| Compound | Symmetry | System | Theory | Ionization potential [eV] |
|---|---|---|---|---|
| AsIn3PSb | Imm2 | (010) face, film thickness 8.7 Å | PW91 | 4.7 |